Calculations on a surface Mo atom (bonded to 10 Mo, and to Cl of the adsorbate; level with the adsorbate-free surface's top heavy atom; one of 6 alike) beside reacted InCl3 (split into In (on Mo) and 3 × Cl (on Mo)) on clean Mo(110) (0.89 nm⁻² coverage) with r2SCAN on r2SCAN+rVV10 geometries (remark: other products may be lower) yield a Bader charge on Mo in the ground state of 0.12 e, a Q_Bader of Mo (final state, incl. core-hole charge) of -0.30 e and a range (max − min) of Mo 3d5/2 shifts over like atoms in the initial-state approximation of 0.09 eV.